## wurtzite GaN (P63mc), Ca on Ga's site next to interstitial H, charge +1, spin 1/2, about C1 symmetry, nucleus: Ga with 4 N at 1.93 to 1.95 Å, 4.69 Å from the atom with the most spin
HSE06 results
remark: the isotropic part lacks core polarization
principal ⁶⁹Ga hyperfine value (smallest in size): -6.25 MHz
principal ⁶⁹Ga hyperfine value (middle in size): -15.7 MHz
principal ⁶⁹Ga hyperfine value (largest in size): -15.9 MHz

## monoclinic Ga2O3, Bi substitutional on Ga, charge +1, spin 1/2, on the Ga site with 6 O at a mean 2.00 Å, about Cs symmetry, nucleus: Ga with 6 O at 1.93 to 2.09 Å, 5.52 Å from the atom with the most spin, mean of 2 alike
HSE06 results
remark: the isotropic part lacks core polarization
principal ⁶⁹Ga hyperfine value (smallest in size): 13.4 MHz
principal ⁶⁹Ga hyperfine value (middle in size): 13.4 MHz
principal ⁶⁹Ga hyperfine value (largest in size): 13.9 MHz

## zinc-blende GaAs, complex of a N substitutional on As and a S substitutional on As, charge 0, spin 1/2, about Cs symmetry, nucleus: Ga with 1 N at 2.08 Å, 2 As at 2.55 Å and 1 S at 2.72 Å, with the most spin
HSE06 results
remark: this charge is never the stable one; probably depends on the cell's size; the isotropic part lacks core polarization
principal ⁶⁹Ga hyperfine value (smallest in size): 2535 MHz
principal ⁶⁹Ga hyperfine value (middle in size): 2547 MHz
principal ⁶⁹Ga hyperfine value (largest in size): 2598 MHz